Computed values

## gaseous Mo(NtBu)H2, name: (tert-butylimido)dihydridomolybdenum
G0W0@ωB97X-D3(BJ)//ωB97X-D3(BJ) results
remark: not checked against measurements
ionisation energy of occupied level 13, counted from the highest, degenerate levels grouped: 15.6 eV
ionisation energy of occupied level 14, counted from the highest, degenerate levels grouped: 15.9 eV
ionisation energy of occupied level 15, counted from the highest, degenerate levels grouped: 18.1 eV
ionisation energy of occupied level 16, counted from the highest, degenerate levels grouped: 22.7 eV
ionisation energy of occupied level 17, counted from the highest, degenerate levels grouped: 23.3 eV
ionisation energy of occupied level 18, counted from the highest, degenerate levels grouped: 27.1 eV